Computed values

Crystal	Symmetry	measured	Method	ΔE_f [eV atom⁻¹]
KAl(SO4)2	P-3m1	-	HSE06	-1.95
CaFeO₅V	P2₁2₁2₁	-	r²SCAN	-2.54
Pb8BeMn8O11(BO3)7	P1	-	r2SCAN+U	-2.11
BF₄Li	I4₁/amd	BF4Li (P3121): formation enthalpy = -1838.4 kJ/mol (298 K)	PBE0	-3.06
La₄O₄S₃	Amm2	-	HSE06	-3.03
simple hexagonal P	-	P (red): formation enthalpy = -18.4 kJ/mol, or -0.191 eV/atom (298 K, relative to white phosphorus)	r2SCAN+rVV10	0.53
Ir₂SiZr₂	C2/c	-	PBE	-0.92
LiOsO2F2	I41md	-	r²SCAN	-2.01
K3LaF6	P-3m1	-	r²SCAN	-3.52
Sr2CuO2Br	R-3m	-	PBE	-2.08
Cs₃NiO₆	P1̄	-	r2SCAN+U	-1.11
Cu₂Mg₂SSe₂	R3̄m	-	HSEsol	-0.95